Calculated properties

At the r²SCAN+rVV10 with HSE06 band edges level, H vacancy in C8H8Cu2N8 [P21/c] (site 4e at 0.07 0.01 0.85) (remark: further charges may be stable) shows an acceptor ionization energy (0/1-) of 2.71 eV and a trap depth E$_c$ − E$_t$ (0/1-) of 1.38 eV.
According to r²SCAN, F on O's site next to a vacancy of Sn in rutile SnO2 [P42/mnm] (remark: F_O–v_Sn(+2) can rearrange into a lower defect; the host may rearrange around F_O–v_Sn(+2); a lower state of F_O–v_Sn(+2) may be missing; the host may rearrange around F_O–v_Sn(+1); F_O–v_Sn can rearrange into a lower defect) has a trap level E$_t$ − E$_v$ (2+/1+) of 0.12 eV.
At the r²SCAN with HSE06 band edges level, S on the P site (S$_{\mathrm{P}}$) in Cu$_2$P$_7$ [C2/m, #12] (site 8j at 0.12 0.34 0.17, in the growth that favours it most) shows an E$_f$(q = +1, E$_F$ = E$_{VBM}$) of 0.63 eV, an E$_f$(q = 0, E$_F$ = E$_{VBM}$) of 0.92 eV and an E$_f$(q = -1, E$_F$ = E$_{VBM}$) of 1.86 eV.
At the r²SCAN+U level, Ba$_4$Mn$_3$O$_{10}$ [Cmce, #64] shows an E$_f$ of -2.61 eV/atom.
According to HSE, S on the F site (S$_{\mathrm{F}}$) in YOF (yttrium oxyfluoride) [P2$_1$/c, #14] (remark: further charges may be stable) has a trap level E$_t$ − E$_v$ (3+/1+) of 1.67 eV, a trap depth E$_c$ − E$_t$ (3+/1+) of 4.98 eV, a trap level E$_t$ − E$_v$ (1+/1-) of 1.92 eV and a trap depth E$_c$ − E$_t$ (1+/1-) of 4.74 eV.
At the r²SCAN level, a self-trapped hole in Al2S3 [I41/amd] shows a self-trapping energy E$_{ST}$ of 0.28 eV, an energy level above the valence band maximum of 0.96 eV and a strain energy of the distorted lattice of 0.68 eV.
According to r²SCAN+rVV10, the (001) surface of LaYb3S6 [P21/m] (ending in S over Yb and S) has an E$_{vac}$ − E$_F$ of 5.65 eV.
According to HSE, a random alloy of Ga0.756Al0.244Sb [F-43m] has a theoretical band gap of 1.17 eV.